Task: estimate the PBEsol ΔSCF on r2SCAN+rVV10 geometries result for a surface Ru atom (bonded to 6 Al and 4 Ru, and to 2 C of the adsorbate; 0.2 Å above the adsorbate-free surface's top heavy atom) beside reacted tricarbonyl(2,3-dimethylbutadiene)ruthenium (split into C8H10O2Ru (on Al and Ru) and CO (on Ru)) on pristine RuAl(110) (adsorbed at a surface density of 1.00 × 10¹⁴ per cm²) (remark: its lab check passed, but had no case like this; its calibration, in a metal, may not carry over; other products may be lower).
Answer: core-level Ru 3d5/2 binding energy (from the Fermi level, calibrated to one measured line) 279.35 eV